DFT results

With r2SCAN, we obtain for Mg<sub>5</sub>Pt<sub>6</sub>Sb [Immm] a plasma frequency of 5.06 eV, a rms Fermi velocity of 7.87 ×10⁵ m/s, a resistivity times mean free path of 16.3 ×10⁻¹⁶ Ω m², a lowest plasma frequency of 3.60 eV, a highest plasma frequency of 6.50 eV and a resistivity times mean free path along best axis of 9.71 ×10⁻¹⁶ Ω m².
Calculations on Hf<sub>4</sub>IrAs [P4/mcc] with r2SCAN yield a plasma frequency of 2.79 eV, a rms Fermi velocity of 2.83 ×10⁵ m/s, a resistivity times mean free path of 21.3 ×10⁻¹⁶ Ω m², a lowest plasma frequency of 2.10 eV, a highest plasma frequency of 3.80 eV and a resistivity times mean free path along best axis of 14.1 ×10⁻¹⁶ Ω m².
With r2SCAN, we obtain for SrAuIn<sub>3</sub> [I4mm] a plasma frequency of 5.70 eV, a rms Fermi velocity of 9.45 ×10⁵ m/s, a resistivity times mean free path of 14.7 ×10⁻¹⁶ Ω m², a lowest plasma frequency of 5.48 eV, a highest plasma frequency of 5.81 eV and a resistivity times mean free path along best axis of 14.0 ×10⁻¹⁶ Ω m².
Calculations on TiTaNb<sub>2</sub> [P4/mmm] with r2SCAN yield a plasma frequency of 6.57 eV, a rms Fermi velocity of 4.26 ×10⁵ m/s, a resistivity times mean free path of 5.28 ×10⁻¹⁶ Ω m², a lowest plasma frequency of 6.45 eV, a highest plasma frequency of 6.82 eV and a resistivity times mean free path along best axis of 4.95 ×10⁻¹⁶ Ω m².
With r2SCAN, we obtain for TaZnGa2 [P4/mmm] a plasma frequency of 6.87 eV, a rms Fermi velocity of 7.93 ×10⁵ m/s, a resistivity times mean free path of 8.98 ×10⁻¹⁶ Ω m², a lowest plasma frequency of 6.81 eV, a highest plasma frequency of 6.98 eV and a resistivity times mean free path along best axis of 8.91 ×10⁻¹⁶ Ω m².
With r2SCAN+rVV10, we obtain for BiSn<sub>3</sub>S<sub>6</sub> [P2<sub>1</sub>/m] a plasma frequency of 1.49 eV, a rms Fermi velocity of 3.04 ×10⁵ m/s, a resistivity times mean free path of 70.7 ×10⁻¹⁶ Ω m², a lowest plasma frequency of 0.74 eV, a highest plasma frequency of 2.24 eV and a resistivity times mean free path along best axis of 31.8 ×10⁻¹⁶ Ω m².
With r2SCAN, we obtain for Pd<sub>8</sub>Se [P-62m] a plasma frequency of 2.88 eV, a rms Fermi velocity of 2.17 ×10⁵ m/s, a resistivity times mean free path of 15.1 ×10⁻¹⁶ Ω m², a lowest plasma frequency of 2.16 eV, a highest plasma frequency of 3.94 eV and a resistivity times mean free path along best axis of 8.58 ×10⁻¹⁶ Ω m².
Calculations on La<sub>2</sub>B<sub>5</sub> [C2/c] with r2SCAN yield a plasma frequency of 1.93 eV, a rms Fermi velocity of 2.80 ×10⁵ m/s, a resistivity times mean free path of 41.3 ×10⁻¹⁶ Ω m², a lowest plasma frequency of 1.68 eV, a highest plasma frequency of 2.29 eV and a resistivity times mean free path along best axis of 31.4 ×10⁻¹⁶ Ω m².